DFT results

crystal & case & theory & remark & reaction energy with each species adsorbed separately [eV] \\
\hline
the reaction CCCHCHCO* → CCHCHCC* + O* on Rh(100) & - & r2SCAN+rVV10//rev-vdW-DF2 & not checked against measurements & 0.54 \\
the reaction HCOOH* → HCOO* + H* on Ir(111) precovered with 1.9 (MeCp) per nm² & 1.61 nm² cell & rev-vdW-DF2 & not checked against measurements & -0.64 \\
reaction Zr(CH3)2Cp2* → Zr(CH3)Cp2* + CH3* on Al-terminated D023-ZrAl3(110) & - & rev-vdW-DF2 & this method puts whole depositions too far uphill & -0.80 \\